Calculated properties

bare WC(0001), ending in W versus amorphous HfO2 with 6.7 OH per nm², initial uptake of tetrakis(dimethylamido)hafnium with no inhibitor, gas-phase precursor at a pressure of 10 Pa by transition-state theory on rev-vdW-DF2//r²SCAN+rVV10 (no better than guessing on published processes) (remark: this method missed its lab check on sticking probabilities; first steps on ideal surfaces, not a film's selectivity; one patch of a glass that a learned potential made; this approach missed its lab check on selectivity; uptake on WC(0001) may be too high) → log10 of the uptake rate on WC(0001) over that on HfO2 at 150 °C 0.0, log10 of the uptake rate on WC(0001) over that on HfO2 at 250 °C 0.0, log10 of the uptake rate on WC(0001) over that on HfO2 at 350 °C 0.2